Calculated properties

When substitutional technetium in Si (charge 0, spin 1/2, about D2d symmetry, nucleus: Tc with 4 Si at 2.37 Å, part of the defect and with the most spin) is calculated with r2SCAN on HSE06 geometries, the Voronoi spin population of the atom is 0.895 electrons.